Computed values

ωB97M-V/C-PCM//B3LYP-D4 run on Ge-H bond oxidation of GeH3-H by H2O2 together with F⁻ in water, 3 extra explicit H2O, preassociated etchant at 1 mol/L, concerted oxidation (remark: this method missed its lab check; probably too high, as this functional overestimates saddles with a long O-O bond; ωB97M-V's barriers for Ge and SiGe are far above those from measured etch rates) finished: effective activation Gibbs energy at 25 °C (maximum rise above the lowest preceding minimum, reactants included) = 176.4 kJ/mol, log10(k_Eyring/s⁻¹) per bond at 25 °C with 1 mol/L pre-associated etchant = -18.1
PBE0-D3(BJ)/SMD//B3LYP-D4 run on OH⁻-driven cleavage of the Si-O linkage of Si(OH)3-OH in water, associative path, 1 extra explicit water, 1 M etchant (remark: this method missed its lab check; with so few waters the barrier may be far off) finished: effective activation Gibbs energy at 25 °C (maximum rise above the lowest preceding minimum, reactants included) = 53.0 kJ/mol, log10 of the reaction rate per bond in 1/s from the Eyring equation at 25 °C with 1 M etchant = 3.5
PBE0-D3(BJ)/SMD//B3LYP-D4 run on the aqueous cleavage of the Ge-O bond of Ge(OH)3-OGe(OH)3 (a cluster model of GeO2) by HF2⁻, 6 further explicit waters, etchant at 1 mol/L, associative path (remark: this method missed its lab check) finished: effective activation Gibbs energy at 25 °C (maximum rise above the lowest preceding minimum, reactants included) = 15.9 kJ/mol, log10 of the reaction rate per bond in 1/s from the Eyring equation at 25 °C with 1 M etchant = 10.0
r2SCAN-D4/SMD//B3LYP-D4 run on the aqueous cleavage of the Si-N bond of SiF3-NHSi(NH2)3 (a cluster model of silicon nitride) by H3PO4, 3 further explicit waters, etchant at 1 mol/L, a second alternative to the lowest path found, associative path (remark: this method missed its lab check; ωB97M-V's Si-N barriers are far below those from measured etch rates) finished: effective activation Gibbs energy at 25 °C (maximum rise above the lowest preceding minimum, reactants included) = 38.3 kJ/mol
LC-ωPBE-D3(BJ)/SMD//B3LYP-D4 run on Ge–O bond cleavage in Ge(OGeH3)(OH)2-OGeH3 (a cluster model of GeO2) by OH⁻ in aqueous solution, with 3 extra explicit water molecules and 1 M etchant, via an associative route (remark: this method missed its lab check) finished: effective activation Gibbs energy at 25 °C (maximum rise above the lowest preceding minimum, reactants included) = 37.6 kJ/mol, log10 of the reaction rate per bond in 1/s from the Eyring equation at 25 °C with 1 M etchant = 6.2
LC-ωPBE-D3(BJ)/SMD//B3LYP-D4 run on aqueous Si–N bond cleavage in Si(NHSiH3)(OH)2-NHSiH3 (Si3N4 cluster model) by H2O with the assistance of NH3, with 3 extra explicit water molecules and 1 M etchant, via an associative route (remark: this method missed its lab check; ωB97M-V's Si-N barriers are far below those from measured etch rates) finished: effective activation Gibbs energy at 25 °C (maximum rise above the lowest preceding minimum, reactants included) = 64.9 kJ/mol, log10 of the reaction rate per bond in 1/s from the Eyring equation at 25 °C with 1 M etchant = 1.4
ωB97M-V/SMD//B3LYP-D4 run on wet-etch reaction in which aqueous F⁻ breaks the Si-Si bond of silicon modeled as a SiF3-SiH(SiH3)2 cluster, 3 added explicit waters, c(etchant) = 1 mol/L, associative path instead of the lowest path located (remark: this method missed its lab check; rough, as a constrained structure stands in for a saddle) finished: effective activation Gibbs energy at 25 °C (maximum rise above the lowest preceding minimum, reactants included) = 58.6 kJ/mol
ωB97M-V/C-PCM//B3LYP-D4 run on aqueous reaction Si(NH2)3-NH2 + HF2⁻ (Si–N scission, SiN_x cluster model), with 4 extra explicit water molecules and 1 M etchant, via an associative route (remark: this method missed its lab check; ωB97M-V's Si-N barriers are far below those from measured etch rates) finished: effective activation Gibbs energy at 25 °C (maximum rise above the lowest preceding minimum, reactants included) = 51.3 kJ/mol, log10 of the reaction rate per bond in 1/s from the Eyring equation at 25 °C with 1 M etchant = 3.8
r2SCAN-D4/SMD//B3LYP-D4 run on SiH3-SiH3 as a silicon cluster model, Si-Si bond oxidized by HO2⁻(aq), multistep oxidation in 1 M etchant with 4 extra explicit solvent waters (remark: this method missed its lab check) finished: effective activation Gibbs energy at 25 °C (maximum rise above the lowest preceding minimum, reactants included) = 32.3 kJ/mol, log10 of the reaction rate per bond in 1/s from the Eyring equation at 25 °C with 1 M etchant = 7.1
ωB97M-V/C-PCM//B3LYP-D4 run on the aqueous cleavage of the Si-Si bond of Si(OH)3-Si(SiH3)2GeH3 (a cluster model of SiGe) by HF2⁻, 3 further explicit waters, etchant at 1 mol/L, associative path (remark: this method missed its lab check) finished: effective activation Gibbs energy at 25 °C (maximum rise above the lowest preceding minimum, reactants included) = 38.5 kJ/mol, log10 of the reaction rate per bond in 1/s from the Eyring equation at 25 °C with 1 M etchant = 6.1
PBE0-D3(BJ)/SMD//B3LYP-D4 run on aqueous cleavage of the Si-O bond of Si(CH3)2-O in the ring Si(CH3)2O(SiH2O) (a cluster model of a low-k organosilicate) by F⁻, with 3 extra explicit water molecules and 1 M etchant, via an associative route (remark: this method missed its lab check) finished: effective activation Gibbs energy at 25 °C (maximum rise above the lowest preceding minimum, reactants included) = 40.3 kJ/mol, log10 of the reaction rate per bond in 1/s from the Eyring equation at 25 °C with 1 M etchant = 5.7
PBE0-D3(BJ)/SMD//B3LYP-D4 run on aqueous reaction SiF3-NHSi(NH2)3 + OH⁻ (Si–N scission, SiN_x cluster model), 3 added explicit waters, c(etchant) = 1 mol/L, associative path instead of the lowest path located (remark: this method missed its lab check; ωB97M-V's Si-N barriers are far below those from measured etch rates) finished: effective activation Gibbs energy at 25 °C (maximum rise above the lowest preceding minimum, reactants included) = 56.0 kJ/mol
r2SCAN-D4/SMD//B3LYP-D4 run on the aqueous cleavage of the Si-O bond of Si(OH)F2-OSiH3 (a cluster model of SiO2) by water, 1 further explicit water, in pure water, an alternative to the lowest path found, associative path (remark: this method missed its lab check) finished: effective activation Gibbs energy at 25 °C (maximum rise above the lowest preceding minimum, reactants included) = 56.2 kJ/mol
ωB97M-V/C-PCM//B3LYP-D4 run on the aqueous cleavage of the Si-O bond of SiF-O at a corner of the prism Si6O9, on the edge between its two triangles, whose other corners bear H (a cluster model of SiO2) by F⁻, 3 further explicit waters, etchant at 1 mol/L, an alternative to the lowest path found, associative path (remark: this method missed its lab check) finished: effective activation Gibbs energy at 25 °C (maximum rise above the lowest preceding minimum, reactants included) = 59.2 kJ/mol
ωB97M-V/SMD//B3LYP-D4 run on OH⁻-mediated breaking of the Si–H bond of SiH2(NH2)–H in water (cluster model for H-rich nitride or polysilazane), 3 added explicit waters, c(etchant) = 1 mol/L, associative path instead of the lowest path located (remark: this method missed its lab check) finished: effective activation Gibbs energy at 25 °C (maximum rise above the lowest preceding minimum, reactants included) = 63.5 kJ/mol
LC-ωPBE-D3(BJ)/SMD//B3LYP-D4 run on aqueous H2O2 oxidation of the Si-C bond in a Si(OH)2F-CH3 cluster representing low-k SiCOH, 3 additional explicit waters, etchant concentration 1 mol L⁻¹, via a stepwise oxidation mechanism, not the lowest route located (remark: this method missed its lab check) finished: effective activation Gibbs energy at 25 °C (maximum rise above the lowest preceding minimum, reactants included) = 187.1 kJ/mol